DFT results

| Compound | Space group | Theory | Remark | Calculated E_gap [eV] |
|---|---|---|---|---|
| Na3As-type trilithium phosphide | - | HSE06 | - | 1.30 |
| tetragonal caesium tetrachlorogallate | No. 88 | DD-r2SCANH with spin-orbit coupling | - | 8.17 |
| LiSrAlAs2 | I-4m2 | HSE06 | - | 1.09 |
| triclinic Fe3Ca2O8 | No. 2 | r2SCAN | - | 0.87 |
| hexagonal SnAgLa | No. 186 | r2SCAN | - | 0.00 |
| ErNi4Hg | F-43m | PBE | 4f levels left out | 0.00 |
| tetragonal PdBi2O4 | No. 130 | r2SCAN+rVV10 | - | 0.22 |
| orthorhombic YLaO2Cl2 | No. 51 | HSE06 | - | 6.02 |